Q: What does r2SCAN meta-GGA give for Zn2ScAsO6 (C2/c, no. 15)?
A: The vibrational frequency with the highest IR intensity is 520 1/cm, the infrared intensity I_IR of the strongest IR-active phonon is 1400 km/mol, the total IR intensity is 7511 km/mol and the highest polar longitudinal optical phonon frequency is 754 1/cm.

Task: estimate the r2SCAN and HSE06 result for CdRhF6 (R-3, no. 148).
Answer: vibrational frequency with the highest IR intensity 563 1/cm, infrared intensity I_IR of the strongest IR-active phonon 1164 km/mol, total IR intensity 2183 km/mol and highest polar longitudinal optical phonon frequency 663 1/cm

Q: What does r2SCAN meta-GGA give for KInP2S7 (C2, no. 5)?
A: The vibrational frequency with the highest IR intensity is 567 1/cm, the infrared intensity I_IR of the strongest IR-active phonon is 870 km/mol, the total IR intensity is 3832 km/mol and the highest polar longitudinal optical phonon frequency is 631 1/cm.

Task: estimate the r2SCAN and HSE06 result for Ca2InRuO6 (P21/c, no. 14).
Answer: vibrational frequency with the highest IR intensity 548 1/cm, infrared intensity I_IR of the strongest IR-active phonon 1659 km/mol, total IR intensity 11382 km/mol and highest polar longitudinal optical phonon frequency 737 1/cm